DFT results

freestanding (111)-oriented monoclinic ZrO2 (P21/c) thin film with a thickness of 5 cation layers, -3% in-plane biaxial strain, unpassivated by one-shot HSE06 on r2SCAN+rVV10 orbitals and geometries (remark: not checked against measurements) -> surface energy per unit area (mean of both faces, relative to the equally strained crystal) 1.11 J/m2, ΔE vs. unstrained bulk m-phase (P21/c) 392.8 meV per cation, energy of the corresponding bulk at the same strain with respect to unstrained monoclinic (P21/c) bulk 69.9 meV per cation
free-standing (101) slab of polar orthorhombic (Pca21) HfO2 with 8 cation layers, polarization axis c, +1.5% applied biaxial strain, 1 OH⁻ bound to the positively poled surface and as many H⁺ to the negatively poled one per 37 Å² cell by LDA on r2SCAN+rVV10 geometries (remark: not checked against measurements) -> surface energy per unit area (mean of both faces, relative to the equally strained crystal and free H2O at 0 K) 1.40 J/m2, energy relative to the bulk monoclinic (P21/c) phase without strain and free H2O at 0 K 494.1 meV per cation, energy of the corresponding bulk at the same strain with respect to unstrained monoclinic (P21/c) bulk 83.8 meV per cation, energy of reaction of the pristine film with H2O, per charge pair formed on its faces (negative if exothermic) -3.200 eV